r2SCAN gives an In atom (with a share of the trapped electrons; neighbours O at 2.11, 2.15, 2.20 and 2.24 Å; nearest metal Ga at 2.88 Å; 1.74 Å from the defect) at an O vacancy (charge 0; the missing O was bonded to 2 In and 1 Ga; nearest metals Ga at 1.4 Å, In at 1.7 Å, In at 2.3 Å, Ga at 3.3 Å and Zn at 3.8 Å) in low-density amorphous InGaZnO4 (4.75 g/cm³) (remark: such values missed their lab check, which had only other elements; a learned potential made the glass; the sign means little, as η is near 1) a quadrupole coupling C_Q of ¹¹⁵In of 122 MHz and a field-gradient asymmetry η of 0.91.